According to DFT-PBE, Li$_{2}$NbO$_{6}$Ta [R3] (-1.2% biaxial strain in the (0001) plane) (remark: doubtful) has an electron effective mass m* of 2.46 m₀.